Calculated properties

Calculations on Ca2MnScO6 (space group P21/c) with r²SCAN+U yield a bulk resistivity times mean free path along the axis where the product is largest of 64.3 ×10⁻¹⁶ Ω m² and a current spin polarization of 100 %.